Compound & Space group & System & observed & Functional & Remark & Result \\
\hline
tetragonal PaCl₄ & I4₁/amd, tetragonal & - & - & PBEsol+SOC & doubtful & largest spin moment on one atom 0.493 μB; largest orbital moment on one atom, in size 1.054 μB \\
monoclinic CrPd₂O₆ & C2/m, monoclinic & freestanding sheet, 3 layers thick & - & r2SCAN+rVV10 & - & largest spin moment on one atom 1.937 μB \\
tetragonal VPd₂Zn & P4/mmm, tetragonal & (110) facet, 7.7 Å slab & - & LDA & doubtful: the result may owe much to the strain of another method's geometry & largest spin moment on one atom 1.770 μB \\
trigonal Ga₁₆BiSe₁₅ & P3m1, trigonal & - & - & r2SCAN+D3(BJ) & doubtful & largest spin moment on one atom 0.099 μB \\
monoclinic Fe₂BiSb₃F₁₆ & Cm, monoclinic & - & - & PBEsol & - & largest spin moment on one atom 3.481 μB; energy of mixing from FeBi2F8 and FeSb2F8 in the C2/m structure 5.694 meV/atom \\
triclinic MnAuO₃ & P-1, triclinic & - & - & r2SCAN+rVV10 & not the ground state & largest spin moment on one atom 3.374 μB \\
NiBiO4 & I41md & (110) surface, 4.7 Å film & - & r2SCAN & - & largest spin moment on one atom 0.869 μB \\
cubic YFeF₆ & Fm-3m, cubic & - & - & LDA & - & largest spin moment on one atom 3.914 μB \\
PuBr3 & Cmcm & sheet, 2 layers & - & LDA+U & - & largest spin moment on one atom 5.099 μB \\
triclinic CrGe₂F₆ & P-1, triclinic & freestanding sheet, number of layers: 1 & - & r2SCAN+rVV10 & - & largest spin moment on one atom 3.325 μB \\
orthorhombic VNbO₄ & Pbcn, orthorhombic & (010) facet, 11.5 Å slab & - & r2SCAN & - & largest spin moment on one atom 1.523 μB \\
monoclinic Gd₂Ge₂O₇ & C2/m, monoclinic & - & - & r2SCAN & - & largest spin moment on one atom 6.751 μB \\
Ir₂O₂F₃ & - & (001) slab, thickness ≈ 11 Å, indices referred to the ordered cell, Cl substituted for the outermost F & - & HSE03 & - & largest spin moment on one atom 0.903 μB \\
triclinic SrV₄O₁₀ & P-1, triclinic & - & - & PBEsol & - & largest spin moment on one atom 0.448 μB \\
monoclinic Ta₂SnO₆ & C2/c, monoclinic & substitutional Nb on the Sn site, substituted fraction x = 1/4 & - & HSE06 & doubtful & largest spin moment on one atom 1.378 μB \\
orthorhombic SnGeSi₆ & Pmm2, orthorhombic & neutral Sn vacancy, 32-atom supercell & - & MGGAC & - & largest spin moment on one atom 0.001 μB \\
monoclinic TiVO₄ & P2₁/m, monoclinic & (010) facet, 9.2 Å slab & - & LDA+U & - & largest spin moment on one atom 1.005 μB \\
monoclinic MnTe₂S₆ & C2/m, monoclinic & - & - & LDA & - & largest spin moment on one atom 3.113 μB \\
K2NaCrH6 & Fm-3m & (110) surface, 11.4 Å film & - & r2SCAN & - & largest spin moment on one atom 3.026 μB \\
rhombohedral BiFeO₃ & - & - & ordered moment = 3.8 μB (for Fe, approximate) & TASK & - & largest spin moment on one atom 4.127 μB \\
orthorhombic Cd₅Hg₃Te₈ & Fmm2, orthorhombic & substitutional Ga on the Hg site (site 1 of 2), substituted fraction x = 1/6 & - & Hartree-Fock & - & largest spin moment on one atom 0.280 μB \\
rhombohedral ZnMoF₆ & R-3, rhombohedral & (11-20) facet, 13.0 Å slab & - & PBEsol & - & largest spin moment on one atom 1.405 μB \\
monoclinic NaSnF₂Cl & P2₁/m, monoclinic & neutral Cl vacancy, 30-atom supercell & - & HSE06 & doubtful & largest spin moment on one atom 0.106 μB \\
MgFeF4 & C2/c & - & - & AK13 & - & largest spin moment on one atom 3.775 μB \\